DFT results

At the r2SCAN meta-GGA level, tetragonal Ba$_2$IrO$_4$ (space group I4/mmm) (remark: without LO-TO splitting) shows a highest optical phonon frequency at Γ of 551 cm^-1.